DFT-HSE06 predicts that the (111) surface of L12 TaRh3 (Pm-3m) (17.8 Å film) has a calculated band gap of 0.00 eV.
DFT-HSE06 gives the (10-10) surface of hexagonal Sr2RuGa3 (P63/mmc) (slab thickness = 9.9 Å) a calculated band gap of 0.00 eV.